{"compound": "MgCu₂GeTe₄", "space_group": "I4̄2m", "system": "V_Mg, in the growth that favours it most", "method": "r2SCAN+rVV10 with HSE06 band edges", "remark": "further charges may be stable", "formation energy with Fermi level at valence band top (charge 0) [eV]": 1.34, "formation energy with Fermi level at valence band top (charge -1) [eV]": 1.38, "formation energy with Fermi level at valence band top (charge -2) [eV]": 1.56}